First-principles data

r2SCAN meta-GGA predicts that Zn13Al2 (R-3m) has a volume of 17 Å³ per atom.